[PET-MAD-S 1.6 (machine-learned potential)] K4HgAs2 in R-3m, rhombohedral: bulk modulus = 16 GPa
[GFN1-xTB (tight binding)] HfSi4C5 in P3m1, trigonal (remark: doubtful): hole mass (harmonic mean over directions) = 1.755 m_e
[PBE] Mn3ZnN in Pm-3m, cubic, at the lattice parameters of Ni3ZnN: magnetic moment = 0.81 μB/atom
[Stillinger-Weber (force field)] Hg3S2Se in P3m1: shear modulus (Hill average) = 22.19 GPa, Young's modulus (Hill average) = 59.51 GPa, elastic constant C11 = 95.05 GPa, elastic constant C12 = 48.00 GPa, elastic constant C13 = 44.27 GPa, elastic constant C33 = 97.94 GPa